Boltzmann equation in r²SCAN+rVV10, with Ga's mass set to 2 run on NdGaTe2 in R-3m, temperature: 300, mass of: Ga, mass: 2.0 (remark: without scattering by electrons) finished: lattice thermal conductivity along b at 300 K by the Boltzmann equation in r2SCAN, with one element's mass changed = 2.70 W/(m K), lattice thermal conductivity along c at 300 K by the Boltzmann equation in r2SCAN, with one element's mass changed = 2.03 W/(m K)
Boltzmann equation in r²SCAN, with Ni's mass set to 7 run on Li2Ni3F8 in C2/m, temperature: 300, mass of: Ni, mass: 7.0 (remark: without scattering by spins) finished: lattice thermal conductivity along b at 300 K by the Boltzmann equation in r2SCAN, with one element's mass changed = 14.73 W/(m K), lattice thermal conductivity along c at 300 K by the Boltzmann equation in r2SCAN, with one element's mass changed = 16.10 W/(m K)
Boltzmann equation in r²SCAN, with Gd's mass set to 40.1 run on Ca4GdSe5 in I4/m, temperature: 300, mass of: Gd, mass: 40.1 (remark: without scattering by electrons or spins; metallic, and in good metals electrons carry most of the heat; the lattice part leaves out scattering by electrons, so may be too high) finished: lattice thermal conductivity along b at 300 K by the Boltzmann equation in r2SCAN, with one element's mass changed = 15.83 W/(m K), lattice thermal conductivity along c at 300 K by the Boltzmann equation in r2SCAN, with one element's mass changed = 17.61 W/(m K)
Boltzmann equation in r²SCAN, with N's mass set to 56 run on Hf2InN in P63/mmc, temperature: 300, mass of: N, mass: 56.0 (remark: without scattering by electrons; metallic, and in good metals electrons carry most of the heat; the lattice part leaves out scattering by electrons, so may be too high) finished: lattice thermal conductivity along b at 300 K by the Boltzmann equation in r2SCAN, with one element's mass changed = 16.19 W/(m K), lattice thermal conductivity along c at 300 K by the Boltzmann equation in r2SCAN, with one element's mass changed = 8.68 W/(m K)
Boltzmann equation in r²SCAN, with Te's mass set to 45 run on Sc2SiTe in R-3m, temperature: 300, mass of: Te, mass: 45.0 (remark: without scattering by electrons; metallic, and in good metals electrons carry most of the heat; the lattice part leaves out scattering by electrons, so may be too high) finished: lattice thermal conductivity along b at 300 K by the Boltzmann equation in r2SCAN, with one element's mass changed = 24.21 W/(m K), lattice thermal conductivity along c at 300 K by the Boltzmann equation in r2SCAN, with one element's mass changed = 23.21 W/(m K)
Boltzmann equation in r²SCAN+rVV10, with Hg's mass set to 112.4 run on HgIn4As4Se in R3m, temperature: 300, mass of: Hg, mass: 112.4 (remark: without scattering by electrons) finished: lattice thermal conductivity along b at 300 K by the Boltzmann equation in r2SCAN, with one element's mass changed = 3.88 W/(m K), lattice thermal conductivity along c at 300 K by the Boltzmann equation in r2SCAN, with one element's mass changed = 1.59 W/(m K)
Boltzmann equation in r²SCAN+rVV10, with Sn's mass set to 72.6 run on Sc2SnTe4 in C2/m, temperature: 300, mass of: Sn, mass: 72.6 (remark: without scattering by electrons) finished: lattice thermal conductivity along b at 300 K by the Boltzmann equation in r2SCAN, with one element's mass changed = 2.08 W/(m K), lattice thermal conductivity along c at 300 K by the Boltzmann equation in r2SCAN, with one element's mass changed = 1.49 W/(m K)
Boltzmann equation in r²SCAN, with In's mass set to 51 run on InV2O5 in C2/c, temperature: 300, grain: 50, mass of: In, mass: 51.0 (remark: without scattering by electrons or spins) finished: lattice thermal conductivity along b at 300 K by the Boltzmann equation in r2SCAN, with one element's mass changed = 9.23 W/(m K), lattice thermal conductivity along c at 300 K by the Boltzmann equation in r2SCAN, with one element's mass changed = 8.64 W/(m K), mean lattice thermal conductivity in grains of 50 nm at 300 K by the Boltzmann equation in r2SCAN, with one element's mass changed = 5.35 W/(m K)